Calculated properties

Formula  System  Theory  Remark  Result
a-InGaZnO4 (low density, 5.24 g/cc)  Zn atom (bonded to 4 O at 1.88 to 2.17 Å), melt-quench model no. 7, without defects  DFT (r2SCAN)  such values missed their lab check; a learned potential made the glass  zinc-67 quadrupolar coupling C_Q -24.4 MHz; η (EFG) 0.54
aqueous conversion of [WO2(C2H4O2)2(OH)2] (distorted octahedral, singlet, ligand bound by 2 carboxyl O, protonated at carboxyl O ×2) to [WO(C2H3O2)(C2H4O2)(OH)3] (octahedral, singlet, ligand bound by 2 carboxyl O, protonated at carboxyl O)  balanced by liquid water; ligand, in any protonation state: acetate  ωB97M-V/SMD//B3LYP-D4 with no outer waters  not checked against measurements  standard Gibbs free energy change at 25 °C 11.3 kJ mol⁻¹
atomic F adlayer on Mo(111)  A = 1.2 nm²  optB88-vdW//rev-vdW-DF2  the surface itself rearranges  average formation energy per adsorbed species at 17.5 per square nanometre, relative to F2 in the gas phase -3.60 eV; average formation energy per adsorbed species at 20.0 per square nanometre, relative to F2 in the gas phase -3.53 eV
slab model of the orthorhombic Pca21 ZrO2 (010) surface (free-standing, 4 cation layers)  uncapped clean surfaces, c-axis polar  r2SCAN+rVV10  not checked against measurements  surface stress fxx (x along the 5.08 Å cell edge, tensile > 0) -2.37 N/m; surface stress component perpendicular to the 5.08 Å axis (positive in tension) 0.89 N/m; magnitude of the surface shear stress along the 5.08 Å cell edge 0.01 N/m